Computed values

ZnCu₂I₄ (P4̄2m) by LDA => ⟨ε∞⟩ 6.068, polarization-averaged long-wavelength refractive index 2.463
SnRaF₆ (R3̄) by PBEsol => ⟨ε∞⟩ 2.468, polarization-averaged long-wavelength refractive index 1.571, linear birefringence (e-ray index minus o-ray index) 0.034
Cu3Au3As2 (Fmmm) by r2SCAN (remark: doubtful) => ⟨ε∞⟩ 10.40, polarization-averaged long-wavelength refractive index 3.224
TiPb₂SiO₆ (P4/mmm) by PBEsol (remark: doubtful) => ⟨ε∞⟩ 7.356, polarization-averaged long-wavelength refractive index 2.712